Computed values

We ran MACE-MPA-0 (machine-learned potential) on NbVRuC in P$\bar{3}$m1, no. 164 and found that its Hill-averaged shear modulus G$_H$ is 72.04 GPa, its Young's modulus (Voigt–Reuss–Hill average) is 195.2 GPa, its C$_{11}$ is 336.7 GPa, its C$_{12}$ is 160.8 GPa, its C$_{13}$ is 158.3 GPa and its C$_{33}$ is 385.8 GPa.
We ran PET-OMAD-S (machine-learned potential) on LuInN$_2$ in I4$_1$/amd, no. 141 and found that its K$_0$ is 148 GPa.
We ran HSE06 on MoRh$_6$Sn in P4/mmm, no. 123 (at the lattice parameters of MoRh$_6$Ga) and found that its density of states N(E) averaged over approximately E$_F$ ± 0.2 eV is 0.436 states/eV per atom.
When InAl$_2$P$_3$ in Cc, no. 9 is calculated with r2SCAN, the mean bond length at the Al site for 4-fold coordination is 2.377 Å.
We ran DD-RSH-CAM+SOC on HfTiSn$_2$C$_4$ in P3m1, no. 156 (under biaxial strain of -2% in the (11$\bar{2}$0) plane) and found that its calculated band-gap energy is 1.74 eV.
We ran r2SCAN+D3(BJ) on vanadium diselenide in R3m, no. 160 (pressure: 2 GPa) and found that its total magnetic moment per atom is 0.33 μB/atom.
We ran PET-OMat-S (machine-learned potential) on Cd$_5$S$_2$Se$_3$ in R3m, no. 160 (under biaxial strain of +0.5% in the (0001) plane) (remark: without LO-TO splitting) and found that its highest optical phonon frequency at Γ is 271 cm^-1.
When HfSc$_3$Ta$_4$Ga$_4$ in I4mm, no. 107 ([100] axis strained uniaxially by -4.5%) is calculated with HSE06, the calculated band-gap energy is 0.00 eV.
When RbMgH3 in R-3m is calculated with PBEsol, the volume per atom is 14.8 A^3/atom.
When Ag$_2$Ge$_4$Sb$_5$As in Cm, no. 8 is calculated with SevenNet-0 (machine-learned potential), the Hill-averaged shear modulus G$_H$ is 4.75 GPa, the Young's modulus (Voigt–Reuss–Hill average) is 13.74 GPa, the Poisson's ratio ν$_H$ in the Hill approximation is 0.445, the polycrystalline longitudinal sound velocity is 2.965 km s⁻¹, the polycrystalline transverse sound velocity is 0.932 km s⁻¹ and the θ$_D$ from elastic constants is 101.6 K.
When NiPdZn$_2$As$_2$ in P$\bar{4}$m2, no. 115 is calculated with PBEsol, the ΔE$_f$ is -0.27 eV atom⁻¹.
We ran r2SCAN on ZnCdSSe in Cm, no. 8 (under biaxial strain of +1% in the (001) plane) and found that its ε(0) is 9.4.
When Ta3Nb2Ag in P4/mmm is calculated with r2SCAN+SOC, the density of states N(E) averaged over approximately E$_F$ ± 0.2 eV is 0.924 states/eV per atom.
We ran r2SCAN on Zr$_2$TaSi$_6$ in C222, no. 21 and found that its λ$_{ep}$ is 0.306 and its electron mean free path λ (300 K) is 12.37 nm.
We ran PBEsol+U on Li2BaHfO4 in I-42m and found that its volume per atom is 13.7 A^3/atom.
When Na$_2$Pb$_2$S$_3$ in C2/m, no. 12 is calculated with PET-OMAD-S (machine-learned potential) (remark: without LO-TO splitting), the highest optical phonon frequency at Γ is 247 cm^-1.